Simulation summary

compound & symmetry & case & method & density of states within about 0.2 eV of the Fermi energy [states/eV per atom] & average Fermi velocity [10⁵ m/s] \\
\hline
Al₂Ca & P6/mmm, hexagonal & initially P6/mmm & PBEsol & 0.459 & 7.299 \\